{"compound": "Ti2Rh3", "space_group": "I4/mmm", "system": "(001) face, slab thickness = 7.5 Å", "method": "r²SCAN", "mean nearest-neighbour distance [angstrom]": 2.555, "slab thickness between the outermost nuclei [angstrom]": 5.615, "shortest interatomic distance [angstrom]": 2.514}